[DFT-HSE06] ZrTiTa2Si2 (I4mm) (remark: doubtful: the cell and its end members may not have kept one structure): mixing energy relative to ZrTaSi and TiTaSi in the I4/mmm structure = 16.81 meV per atom